Formula & Space group & Case & Theory & Remark & Result \\
\hline
chalcopyrite ZnSiAs$_2$ & - & - & phonons at Γ and the response to a field (r2SCAN) & - & static permittivity, as AMSET was given it 12.6; polar phonon's effective energy 35 meV \\
Hg5Se & C2/m & - & r2SCAN+rVV10 & - & density 11.94 g/cm³; cohesive energy 1.11 eV/atom; states at Fermi level 0.28 per eV per atom \\
AlZr$_4$N$_2$ & P6$_3$/mmc, hexagonal & - & PBEsol & - & calculated band gap 0.00 eV \\
FeMnB$_3$ & Cmcm, orthorhombic & - & r²SCAN & - & density 6.04 g/cm³; energy above competing phases 29 meV/atom; cohesive energy 5.57 eV/atom; states at Fermi level 0.25 per eV per atom \\
NiV$_2$Ti$_2$ & I4/mmm, tetragonal & - & r²SCAN & - & volume 13.9 Å³ per atom \\
(01-12)-oriented Ir$_3$Y surface & R-3m, rhombohedral & - & r²SCAN & - & work function 4.37 eV \\
WDyB$_4$ & Pbam, orthorhombic & - & r²SCAN & 4f moments left out & magnetic moment 0.00 μB per atom \\
(1 0 1)-oriented IrMg$_4$Ca surface & Pmma, orthorhombic & - & PBEsol & - & work function 3.12 eV \\
Sc$_2$SbSe & Pmmn, orthorhombic & - & r²SCAN & - & bulk modulus 75 GPa \\
ZnHf & Pm-3m, cubic & - & the bands' velocities (r2SCAN, with PBEsol's spin-orbit correction) & - & plasma energy in r2SCAN 2.45 eV \\
TaCu$_3$Te$_2$Se$_2$ & Cmm2, orthorhombic & - & r2SCAN+rVV10 & - & lattice thermal conductivity along a at 300 K by the Boltzmann equation in r2SCAN 5.03 W/(m K); lattice thermal conductivity along b at 300 K by the Boltzmann equation in r2SCAN 4.78 W/(m K); lattice thermal conductivity along c at 300 K by the Boltzmann equation in r2SCAN 4.66 W/(m K); free path beyond which half of the heat is carried at 300 K by the Boltzmann equation in r2SCAN 86.7 nm; mean lattice thermal conductivity with one isotope of each element at 300 K by the Boltzmann equation in r2SCAN 4.87 W/(m K); share of the heat-carrying phonons' scattering that is by four-phonon collisions at 300 K by the Boltzmann equation in r2SCAN 7.1 % \\
Fe2CuGe2 & Pnma & (101) surface & r²SCAN & - & surface energy 1.35 J/m² \\